Task: estimate the r²SCAN+D3(BJ) result for lutetium niobate (LuNbO4) (P4/nbm).
Answer: enthalpy of formation -3.45 eV atom⁻¹

Task: estimate the DFT-r2SCAN result for ErPdSn (P-62m).
Answer: enthalpy of formation -0.97 eV atom⁻¹